formula  space group  system  theory  remark  result  experiment
Ti2Rh  I4/mmm, No. 139  substitutional Au on the Ti site, 1 out of 18  r2SCAN  -  cell parameter a 3.048 Å; c lattice constant 9.890 Å; ⟨d_NN⟩ (dopant site, 14-fold coordination) 2.947 Å; relative change in mean atomic volume 0.728 %  -
CsPd2F5  C2/c, No. 15  -  r2SCAN  -  cell parameter a 10.14 Å; lattice parameter b 11.19 Å; c lattice constant 6.202 Å  -
Mo3S2Se4  -  2D form  r2SCAN  -  cell parameter a 3.273 Å; lattice parameter b 17.00 Å; out-of-plane distance between the outermost atoms 3.380 Å  -
15R-zinc sulfide  R3m, No. 160  substitutional Sb on the Zn site (site 2 of 5), 5% Sb-doped  r2SCAN  -  cell parameter a 3.820 Å; c lattice constant 47.66 Å; ⟨d_NN⟩ (dopant site, 4-fold coordination) 2.694 Å; relative change in mean atomic volume 2.521 %  -
majindeite (Mg2Mo3O8)  -  substitutional Sr on the Mo site, 1 out of 6  r2SCAN  doubtful: the cells may differ in a second way, such as a distortion that only some of them made, so their differences needn't come from the stated change  cell parameter a 6.115 Å; c lattice constant 9.903 Å  -
Nb5CrCN5  Pm  Ti substituting for Nb (site 2 of 5), 1 in 10  r2SCAN  not the ground state  cell parameter a 4.366 Å; lattice parameter b 4.358 Å; c lattice constant 6.996 Å; ⟨d_NN⟩ (dopant site, 6-fold coordination) 2.176 Å; relative change in mean atomic volume -0.872 %  -
Hf4SnC2Bi  P-6m2, No. 187  -  r2SCAN  -  cell parameter a 3.388 Å; c lattice constant 14.28 Å  -
Ti2MoGe2Si4  -  (001)-oriented film, thickness ≈ 13 Å, indices referred to the ordered cell  PBEsol  -  cell parameter a 4.732 Å; lattice parameter b 8.219 Å; mean nearest-neighbour (NN) spacing 2.554 Å; out-of-plane distance between the outermost atoms 11.00 Å  -
Y2Ge2Bi  P4/mbm, No. 127  -  r2SCAN  -  cell parameter a 7.656 Å; c lattice constant 4.142 Å  -
Ca2MgCu2  P-3m1  -  r2SCAN  -  cell parameter a 4.376 Å; c lattice constant 7.937 Å  -
γ-Nb4N3  I4/mmm  F substituting for N (site 1 of 2), 1 in 15  r2SCAN  -  cell parameter a 4.425 Å; c lattice constant 8.600 Å; ⟨d_NN⟩ (dopant site, 6-fold coordination) 2.420 Å; relative change in mean atomic volume 1.170 %  -
Al8P6AsSb  Amm2, No. 38  substitutional Ge on the As site, 1 out of 4  r2SCAN  -  cell parameter a 7.839 Å; lattice parameter b 7.925 Å; c lattice constant 11.24 Å; ⟨d_NN⟩ (dopant site, 4-fold coordination) 2.427 Å; relative change in mean atomic volume 0.070 %  -
WS2 (tungsten disulfide)  R-3m, No. 166  -  r2SCAN+D3(BJ)  -  cell parameter a 3.205 Å; density ρ 7.657 g cm⁻³; mean nearest-neighbour (NN) spacing 2.416 Å; mean nearest-neighbour (NN) distance of tungsten for a coordination number of 6 2.416 Å  WS2 (C7, P63/mmc): density = 7.5 g/cm³
Nb2WMoSe8  P3m1, No. 156  substitutional Cr on the Nb site (site 1 of 2), 1 out of 8  r2SCAN+rVV10  -  cell parameter a 3.374 Å; c lattice constant 26.07 Å; ⟨d_NN⟩ (dopant site, 6-fold coordination) 2.529 Å; relative change in mean atomic volume -0.242 %  -
AuAgIn  P3m1, No. 156  -  r2SCAN  -  cell parameter a 3.188 Å; c lattice constant 26.78 Å  -
W2MoVO8  Cmm2, No. 35  -  r2SCAN  -  cell parameter a 6.803 Å; lattice parameter b 6.816 Å; c lattice constant 5.543 Å; density ρ 8.303 g cm⁻³; mean nearest-neighbour (NN) spacing 1.945 Å; smallest interatomic separation 1.869 Å  -